Calculated properties

F12 Os2 Ra1 (P-1, #2)
functional: HSE06 hybrid DFT
theoretical electronic band gap: 3.68 eV

Mo1 O4 Sr1 (P2_1/c, #14)
functional: r2SCAN shifted to the HSE06 gap
nb(589 nm): 1.93
n (λ = 589 nm, E nearly ⊥ ab): 1.94
RI at 589 nm (vibration direction 7° from a): 2.02
measured: Mo1 O4 Sr1 (I41/a): refractive index = 1.867 (in the basal plane, n_infinity, electronic long-wavelength limit)